Calculated properties

* orthorhombic Ba5TaN4F2 in No. 38: DFT (r2SCAN) mean electron mass 1.40 m_e
* CaIr2Ga3 in Cmcm: DFT (r2SCAN) quadrupole coupling size (Ir) 399 MHz, highest NQR line (Ir) 204 MHz
* orthorhombic barium gold indium selenide BaAu2InSe4 in No. 23, Au-197 Mossbauer data: r2SCAN+rVV10 quadrupole splitting (Au) -2.43 mm/s, field gradient Vzz (Au) -22.9 ×10²¹ V/m², field gradient's asymmetry (Au) 0.10
* orthorhombic CaAl2SiN4 in No. 31: DFT (r2SCAN) (remark: signs depend on the cell's orientation) second-harmonic coefficient (d33) -0.71 pm/V, second-harmonic coefficient (d32) 0.53 pm/V
* tetragonal silver copper aluminum telluride AgCuAl2Te4 in No. 82: r2SCAN+rVV10 and r2SCAN hole polaron mass 0.57 m_e
* GaPSe2S2 in P1: r2SCAN+rVV10 rms displacement at 298 K (Se, a) 0.108 Å, rms displacement at 298 K (Se, b) 0.107 Å, rms displacement at 298 K (Se, c) 0.128 Å, rms displacement at 298 K (S, a) 0.110 Å, rms displacement at 298 K (S, b) 0.111 Å, rms displacement at 298 K (S, c) 0.100 Å
* tetragonal Sc-Ni-Ir compound Sc3Ni2Ir in No. 123: DFT (r2SCAN) field gradient Vzz (Ir) 5.83 ×10²¹ V/m², field gradient's asymmetry (Ir) 0.00, quadrupole coupling size (Ir) 115 MHz, highest NQR line (Ir) 57.5 MHz
* rhombohedral Ca4GeSi in No. 166, holes: HSE06 + SOC Seebeck coefficient at 600 K (doping 1e+18 per cm³) 874 μV/K, Seebeck coefficient at 600 K (doping 1e+19 per cm³) 694 μV/K, Seebeck coefficient at 600 K (doping 1e+20 per cm³) 496 μV/K, Seebeck coefficient at 600 K (doping 1e+21 per cm³) 298 μV/K
* orthorhombic KNb3O8 (potassium triniobate) in No. 63, substitutional Mo on the Nb site (Mo(Nb)), 8f site at (0, 0.37, 0.06): r2SCAN with HSE06 band edges transition level below conduction band (0/-1) 0.07 eV
* tetragonal C8H4CuN4NiS4 in No. 131, for T = 300 K: r2SCAN+rVV10 median free path (heat carriers) 6.5 nm, median lifetime (heat carriers) 2.2 ps
* tetragonal magnesium phosphide MgP2 in No. 96, n-type carriers: HSE06 + SOC Seebeck coefficient at 600 K (doping 1e+18 per cm³) -602 μV/K, Seebeck coefficient at 600 K (doping 1e+19 per cm³) -404 μV/K, Seebeck coefficient at 600 K (doping 1e+20 per cm³) -210 μV/K, Seebeck coefficient at 600 K (doping 1e+21 per cm³) -69 μV/K
* Tl2MgPaSe4 in P2/m: r2SCAN+rVV10 energy of formation -1.2 eV/atom
* tetragonal Cr-Pd-Cu compound Cr2Pd9Cu in No. 123: r2SCAN + SOC orbital moments (spins along c, Cr) 0.023 μB, orbital moments (spins along a, Cr) 0.029 μB
* orthorhombic lanthanum iridium antimonide LaIrSb in No. 62: DFT (r2SCAN) field gradient Vzz (Ir) 10.1 ×10²¹ V/m², field gradient's asymmetry (Ir) 0.62
* HfZrO4 (hafnium zirconate) in No. 115, substitutional N on the O site (N(O)), 2g (0, 0.5, 0.7), in the defect's most favourable growth limit: r2SCAN with HSE06 band edges (remark: further charges may be stable) formation energy with Fermi level in mid gap 1.29 eV
* monoclinic strontium vanadium molybdenum oxide Sr4VMoO8 in No. 12: r2SCAN+U shifted to the HSE06 gap refractive index at 589 nm 2.11
* tetragonal silver palladium gold fluoride AgPdAuF6 in No. 102: DFT (r2SCAN) field gradient Vzz (Ag) 0.50 ×10²¹ V/m², field gradient's asymmetry (Ag) 0.49, field gradient Vzz (Au) 2.32 ×10²¹ V/m², field gradient's asymmetry (Au) 0.56, quadrupole coupling size (Au) 30.7 MHz, highest NQR line (Au) 16.1 MHz
* tetragonal barium hafnium oxide Ba2HfO4 in No. 139, substitutional Mn on the Hf site (Mn(Hf)), defect formation energy minimized over growth conditions: r2SCAN with HSE06 band edges (remark: further charges may be stable) formation energy with Fermi level in mid gap 0.36 eV
* BaHgZnF6 in P312: DFT (r2SCAN) quadrupole coupling size (Hg) 101 MHz, highest NQR line (Hg) 50.5 MHz
* h-yttrium indate, substitutional Mn on the In site (Mn(In)), defect formation energy minimized over growth conditions: r2SCAN with HSE06 band edges (remark: further charges may be stable) formation energy with Fermi level at valence band top (charge +1) -1.27 eV, formation energy with Fermi level at valence band top (charge 0) 0.16 eV
* tetragonal HgCdTe2 (001) [zincblende (100)]/cubic PbTe (100) heterointerface: r2SCAN+rVV10 with HSE06 band edges (remark: this method missed its lab check) conduction offset (film less substrate) -0.21 eV
* rhombohedral BiSb3Te6 in No. 160, n-type carriers: HSE06 + SOC highest power factor over relaxation time (with a coefficient of at least 100 microvolt per K, 300 K) 2.5 ×10¹⁰ W/(m K² s), highest power factor over relaxation time (with a coefficient of at least 100 microvolt per K, 600 K) 7.4 ×10¹⁰ W/(m K² s), highest power factor over relaxation time (with a coefficient of at least 100 microvolt per K, 900 K) 14 ×10¹⁰ W/(m K² s)
* alpha'-distrontium silicate in No. 62, holes: HSE06 + SOC highest power factor over relaxation time (900 K) 29 ×10¹⁰ W/(m K² s)
* tetragonal V-Cr-Pd compound V2CrPd9 in No. 123: r2SCAN + SOC magnetic anisotropy constant 0.011 MJ/m³, magnetic anisotropy energy 0.0040 meV per magnetic atom
* monoclinic Ca4SiN4 in No. 14: r2SCAN + SOC (remark: The holes are so heavy that they may hop rather than move in bands, which the calculation assumes) undoped conductivity over relaxation time (900 K) 0.00010 ×10¹⁸ per Ω m s
* rhombohedral KOs(PO4)2 in No. 148: DFT (r2SCAN) quadrupole coupling size (Os) 94.0 MHz, highest NQR line (Os) 47.7 MHz
* tetragonal Ca-Ta-Ir-Ga compound Ca2TaIr4Ga3 in No. 115: DFT (r2SCAN) quadrupole coupling size (Ta) 179 MHz, highest NQR line (Ta) 38.4 MHz
* rhombohedral calcium hafnium oxide Ca2Hf7O16 in No. 148, substitutional Nb on the Hf site (Nb(Hf)), 3a site at (0, 0, 0): r2SCAN with HSE06 band edges (remark: further charges may be stable) zero phonon line (hole capture at charge 0) 4.25 eV, relaxation energy (hole capture at charge 0) 1.10 eV, mean phonon energy (hole capture at charge 0) 73 meV, lower bound on the Huang Rhys factor (hole capture at charge 0) 14.9, classical barrier to nonradiative capture (hole capture at charge 0) 2.28 eV, emission peak if radiative (hole capture at charge 0) 3.16 eV
* trigonal InSiO3 in No. 162, substitutional Cl on the O site (Cl(O)), defect formation energy minimized over growth conditions: r2SCAN with HSE06 band edges formation energy with Fermi level at valence band top (charge +1) -0.81 eV
* orthorhombic CaH2 (001)/tetragonal AlInAs2 (001) [zincblende (100)] interface: r2SCAN+rVV10 work of separation 1.36 J/m², shortest distance across 1.71 Å, interface dipole -2.04 eV
* tetradymite-type Sb2Te2Se in R-3m, electrons: r2SCAN + SOC (remark: The undoped crystal's own electrons and holes change the coefficient by 10 μV/K or more up to 10¹⁸ per cm³ at 300 K, up to 10¹⁹ at 600 K and up to 10¹⁹ at 900 K, and the second set's often at heavier doping and lower temperature too. Those values, of which some even have their sign reversed, hang on the gap, and on giving electrons and holes the same relaxation time. r2SCAN usually makes a gap too narrow. HSE06 gives these bands a gap of 0.03 eV) Seebeck coefficient at 900 K (doping 1e+18 per cm³) 3 μV/K
* Ge7Si25 in P1: r2SCAN + SOC (remark: The undoped crystal's own electrons and holes change the coefficient by 10 μV/K or more up to 10¹⁹ per cm³ at 900 K, and the second set's often at heavier doping and lower temperature too. Those values hang on the gap, and on giving electrons and holes the same relaxation time. r2SCAN usually makes a gap too narrow. HSE06 gives these bands a gap of 1.04 eV) undoped Seebeck coefficient (best conducting, 300 K) -206 μV/K, undoped Seebeck coefficient (second, 600 K) -44 μV/K, undoped Seebeck coefficient (second, 900 K) 2 μV/K, undoped Seebeck coefficient (third, 900 K) 8 μV/K